Computed values

harmonic transition-state theory on RPBE//rev-vdW-DF2 gives the reaction Ru(cymene)(chd)* → Ru(cyclo[C(CH(CH3)2)CHCHC(CH2)CHCH])(chd)* + H* on Ru(0001) precovered with 5.7 NH per nm² (1.59 nm² cell, chd: 1,3-cyclohexadiene, cymene: p-cymene) (remark: any barrier to entering the layer is left out; may be too fast, as any rise to the separated fragments isn't counted) a log₁₀ of the reaction probability per gas-surface collision at 300 °C, without blocking by the layer of -25.7. harmonic transition-state theory on rev-vdW-DF2 gives the reaction MoO2Br2* → MoOBr2* + O* on Mo(110) precovered with 3.6 Br per nm² (1.12 nm² cell) (remark: this method missed its lab check on clean surfaces' barriers; the layer rearranges into a higher form than its reference, and a lower one may exist; may be too fast, as any rise to the separated fragments isn't counted) a log₁₀ of the reaction probability per gas-surface collision at 300 °C, without blocking by the layer of 0.0.